r²SCANh run on cubic Ag3NbTe4 (P-43m, #215) finished: net magnetic moment μ = 0.0 μ_B/atom
r²SCAN run on Au2ZrGa (Fm-3m), (111) surface finished: surface energy γ = 1.0 J/m2
r²SCAN run on hexagonal Pd6Ge2P (P-62m, #189) finished: formation energy = -0.5 eV atom⁻¹
r²SCAN run on trigonal InGeTaO6 (P312, #149) finished: V/N = 11 Å³/atom
r²SCAN run on PON (I212121) finished: bulk modulus B = 58 GPa [experiment: PON (cristobalite-type, I-42d): bulk modulus = 80 GPa (298 K, rough Birch-Murnaghan fit to all P-V data, including above the 12-20 GPa transition, synchrotron X-ray diffraction compression)]
r²SCAN run on orthorhombic RbBi2F7 (Pmmn, #59), spin polarization neglected finished: computed Eg = 4.6 eV
vdW-DF3-opt2 run on rhombohedral Y2PBr2 (R-3m, #166) finished: ρ_calc = 4.61 g/cm³, E_compound − E_competing phases = -75 meV/atom, density of states at the Fermi level = 0.26 per eV per atom
LDA run on TiC/HfO2 (1.2 nm)/SiO2 (0.4 nm) gate stack with 3 C in the oxygen plane and 2 Hf plus 2 Ta in the contact plane finished: threshold voltage = 0.428 V, channel charge density = 6.27 10¹²/cm², EWF = 4.61 eV, W_sep = 9.40 J/m2
PBEsol run on AuBe5-type UNi5 finished: PBEsol Eg of the non-f bands at the Hubbard-I valence = 0.0 eV
LDA run on tetragonal TiCr4Ge3 (I4/mcm, #140) finished: formation energy = -0.1 eV atom⁻¹
r²SCAN run on CeBe2N2 (I4/mmm), (001) surface, another cut finished: surface energy γ = 1.9 J/m2
PBE (five facets) run on RhGa (B2) phase at Ga richness 0.68 finished: share of the leading facets = 67.8 %, mean work function = 4.64 eV, facet-to-facet variation in work function = 235 meV